Calculated properties

1. molybdenum gallium germanide (Mo6GaGe) (#200), (221) surface: r2SCAN surface energy per unit area 2.89 J m⁻²
2. strontium rhodium antimonide (SrRh3Sb2) (#12), (001) surface: r2SCAN surface energy per unit area 1.11 J m⁻²
3. neodymium gallium silicide (NdGaSi) (#109), (110) surface: r²SCAN+rVV10 surface energy per unit area 1.28 J m⁻²
4. Mg2Pt (I4/mcm), (211) surface: r2SCAN surface energy per unit area 1.23 J m⁻²
5. Cu2GeTe3 (Imm2), (011) surface: LDA surface energy per unit area 0.51 J m⁻²
6. Zr6Sb2N (#38), (102) surface: r2SCAN surface energy per unit area 1.05 J m⁻²
7. zinc tungsten oxide (Zn3WO6) (#146), (01-15) surface: r²SCAN+rVV10 surface energy per unit area 1.22 J m⁻²
8. palladium silicide (Pd8Si) (#139), (110) surface: r2SCAN surface energy per unit area 1.45 J m⁻²
9. silver magnesium tin selenide (Ag2MgSnSe4) (#121), (001) surface: r²SCAN+rVV10 surface energy per unit area 0.34 J m⁻²
10. Mg-Zn compound Mg2Zn7 (#166), (10-10) surface: r2SCAN surface energy per unit area 0.92 J m⁻²
11. LiAgTiF6 (P321), (01-11) surface: r2SCAN (remark: perhaps lowered by a distortion) surface energy per unit area 0.29 J m⁻²
12. scandium cadmium oxide (Sc2CdO) (#166), (11-20) surface: r2SCAN surface energy per unit area 1.23 J m⁻²
13. Y2Ir2O7 (yttrium iridate) (#227), (331) surface: r2SCAN surface energy per unit area 1.72 J m⁻²
14. Mg2NbN3 (C2/c), (20-1) surface: r2SCAN surface energy per unit area 1.00 J m⁻²
15. LiAg15Al16Se8S24 (#1), (110) surface: r2SCAN surface energy per unit area 0.58 J m⁻²
16. Ag2Hg2Te3O12 (#14), (001) surface: r2SCAN surface energy per unit area 0.42 J m⁻²
17. ordered Sn0.75Ge0.25O2 (#71), (001) surface: r2SCAN surface energy per unit area 1.21 J m⁻²
18. olivine-type NaHoGeO4, (121) surface: r2SCAN surface energy per unit area 1.16 J m⁻²
19. barium magnesium nitride (BaMg2N2) (#164), (10-11) surface: r2SCAN surface energy per unit area 0.58 J m⁻²
20. Mg8Hg16Cd7GeS32 (#121), (110) surface: r2SCAN surface energy per unit area 0.35 J m⁻²
21. GdMo5O8 (P21/c), (010) surface: r2SCAN surface energy per unit area 1.48 J m⁻²
22. Y2Be2SiO7 (P-421m), (100) surface: LDA surface energy per unit area 1.55 J m⁻²
23. MgZnSnO4 (P4322), (110) surface: r2SCAN surface energy per unit area 1.36 J m⁻²
24. Sr2(O2)F2 (#12), (201) surface: r²SCAN+rVV10 surface energy per unit area 0.71 J m⁻²